We ran HSE06 on r2SCAN geometries on an excess Ni atom in non-crystalline Si₂N₂O (mean of per-cell minimum-energy sites) (remark: not checked against measurements; a learned potential made the glass; the guest binds to a flaw of the glass in some cells; this method may prefer other sites) and found that its (0/-1) acceptor level above the valence band is 3.03 eV.

We ran LC-ωPBE-D3(BJ)/SMD//B3LYP-D4 on Si–C bond cleavage by aqueous OH⁻ in the low-k organosilicate cluster model Si(OH)₃-CH₃ (6 additional explicit water molecules, 1 M etchant, associative mechanism) (remark: this method missed its lab check; the change with temperature is unreliable; B3LYP-D4 and ωB97M-V disagree, so the saddle may be misplaced) and found that its log10 of the reaction rate per bond in 1/s from the Eyring equation at 80 °C with 1 M etchant is -9.6.

When a vacancy–Sn defect pair (VAs–SnGa) in GaAs (gallium(III) arsenide) (charge +2, atom: Ga with 3 As at 2.40 Å, 2.9 Å from the defect) is calculated with HSE06 ΔSCF on r2SCAN geometries (remark: such values missed their lab check, which had only other elements; one k-point can split like atoms by about 0.3 eV), the Ga 2p XPS chemical shift relative to the defect-free host is 0.98 eV.

When SiH₂Cl₂ adsorbed on AlN(101̄0) with one OH on each top Al and one H on each top N (molecular adsorption, coverage 1.08 nm⁻²) is calculated with ωB97M-V//r2SCAN+rVV10 (remark: not checked against measurements; the surface is metastable, as it has a lower form), the binding energy to the surface (negative if bound) is -0.58 eV.